ωB97M-V//ωB97X-D3(BJ) gives gaseous CHClI (name: chloroiodomethyl radical) (remark: not checked against measurements) a vertical ionization energy of 8.13 eV, a vertical electron affinity of 0.68 eV, an adiabatic electron affinity of 1.66 eV and an anion vertical detachment energy of 2.68 eV.

HSE06 at r2SCAN's lattice predicts that B on Si's site next to interstitial H in 4H-SiC [P63mc] (4H polytype, charge 0, C3v symmetry, local vibrational mode: the 2nd highest of 3, in a phonon gap) (remark: its lab check passed, but had no case like this) has a harmonic wavenumber (96-site cell, one k-point) of 676 cm-1.

r2SCAN+rVV10 gives the reaction O-H* + O-HfCl3* → (O)2HfCl2* + HCl (later ligand exchange; following O-H* + HfCl4 → O-HfCl3* + HCl; the grafted Hf is bonded to one O and one OH of the surface) on a-SiO2 with 4.1 OH/nm² (1.45 nm² surface cell) (remark: not checked against measurements; one patch of a glass that a learned potential made) a reaction energy (to the separated products) of 0.89 eV, a reaction energy (to the adsorbed products, before desorption) of 0.51 eV and a desorption energy of the gaseous product of 0.38 eV.

harmonic transition-state theory on optB88-vdW//rev-vdW-DF2 gives the reaction AlH2(CH3)* → AlH(CH3)* + H* on Al/Co-terminated CoAl(110) (remark: the same calculation in rev-vdW-DF2 missed its lab check on barriers) a log10 of the forward rate constant in s⁻¹ (200 °C) of 13.0, a log10 of the forward rate constant in s⁻¹ (300 °C) of 13.0, a log10 of the forward rate constant in s⁻¹ (400 °C) of 13.1, a log10 of the backward rate constant in s⁻¹ (300 °C, per site at unit coverages) of 11.9 and a log10 of the reaction probability per collision from the gas (300 °C) of 0.0.

LAK on r2SCAN geometries gives an O atom (bonded to 1 In, 1 Ga and 1 Zn; 3.41 Å from the defect) at an O vacancy (charge 0; the missing O was bonded to 1 In, 1 Ga and 2 Zn; nearest metals In at 1.9 Å, Zn at 2.0 Å, Zn at 2.2 Å, Ga at 2.3 Å and Zn at 3.6 Å) in InGaZnO4 (amorphous, low density, 5.53 g/cm³) (remark: such values missed their lab check; a learned potential made the glass) a quadrupole coupling C_Q of ¹⁷O of 5.06 MHz.

r²SCAN predicts that hydrogen-occupied oxygen vacancy (one H) in amorphous Ga2O3 (0 charge state, H coordinated by three Ga (1.59, 2.12, 2.14 Å) and 2.49 Å from the closest O) (remark: a learned potential made the glass) has a Bader charge of H of -0.48 e.

r²SCAN predicts that an In atom (bonded to 5 O and 1 H; to 5 O without the defect; 2.29 Å from the defect) at an O vacancy holding one H (charge +1; as H on metal; the missing O was bonded to 3 In and 1 Ga; nearest metals Ga at 1.8 Å, In at 2.2 Å, In at 2.3 Å, In at 2.3 Å and In at 3.4 Å) in amorphous In-Ga-Zn-O (In:Ga:Zn = 5:1:3) (remark: not checked against measurements; a learned potential made the glass; without the cell's charged background, about 0.2 eV higher per unit of positive charge; with the core hole its sign may differ) has an initial-state In 1s binding-energy shift (relative to its element's mean in the defect-free film) of 0.58 eV and an initial-state In 1s binding-energy shift (relative to the same atom without the defect) of 0.42 eV.

PBE0-D3(BJ)/SMD//B3LYP-D4 predicts that the aqueous cleavage of the Si-O bond of Si(OH)2F-OSiH3 (a cluster model of SiO2) by OH⁻ (1 further explicit water, etchant at 1 mol/L, associative path) (remark: this method missed its lab check; the change with temperature is unreliable; with so few waters the separated reactants lie too high, so the etchant seems too reactive) has a log10 of the Eyring rate per bond in s⁻¹ (80 °C, 1 mol/L of etchant) of 4.9.

RPBE//rev-vdW-DF2 predicts that CHNH* dissociation to HCN* + H* on the Ti5Si3(0001) surface exposing both Si and Ti (remark: not checked against measurements; its magnetic state may differ from rev-vdW-DF2's; the program warned about an electronic state) has a reaction energy (each species adsorbed separately) of -1.61 eV.

r²SCAN gives a Zn atom (bonded to 4 O; 3.58 Å from the defect) at an O vacancy (charge 0; the missing O was bonded to 2 In and 2 Zn; nearest metals In at 2.1 Å, Zn at 2.1 Å, Zn at 2.6 Å, In at 3.2 Å and In at 3.5 Å) in amorphous In-Ga-Zn-O (In:Ga:Zn = 4:2:3) (remark: not checked against measurements; a learned potential made the glass; it may ionize in a larger cell; includes a lasting rearrangement of the glass; with the core hole its sign may differ) an initial-state Zn 1s binding-energy shift (relative to its element's mean in the defect-free film) of 0.34 eV and an initial-state Zn 1s binding-energy shift (relative to the same atom without the defect) of 0.51 eV.

rev-vdW-DF2 on r2SCAN+rVV10 geometries predicts that one He atom in borophosphosilicate glass with three B and two P to 14 Si (modelled as Si28B6P4O75) (at one cell's lowest site, centred 2.98 Å from the nearest atom of the undisturbed glass, closest contact He to O 2.98 Å) (remark: not checked against measurements; the glass is a bond-switching model) has a solution energy (from the free gas, negative if bound) of -0.05 eV.

scalar-relativistic MP2 gives a pair of neutral Kr and Tc atoms in vacuum (lowest state found, E(AB) − E(A) − E(B)) (remark: not checked against measurements) an interaction energy (3 Å apart) of 0.251 eV.